* Hg₃Ga₃Se₂STe₃, free-standing 2D crystal, at the lattice parameters of In₃Ga₃Se₂STe₃: DFT (PBEsol) mean NN distance 2.594 Å, thickness between the outermost atoms 5.410 Å, ⟨d⟩ from the Hg site to its 4 NNs 2.823 Å
* θ-TaN: DFT (PBEsol) enthalpy of formation -1.37 eV per atom; vs lab value: TaN (B35 type, P6/mmm): formation enthalpy -59 kcal/mol (298 K)
* SrY2CoO5 [Immm], -1.2% biaxial strain in the (001) plane: PET-OMat-S (machine-learned potential) average volume per atom 13.4 Å3/atom
* monoclinic RhPt₂Pd₂Au₃ [P2/m]: PET-OMat-S (machine-learned potential) (remark: without LO-TO splitting) ω_max(Γ) 195 1/cm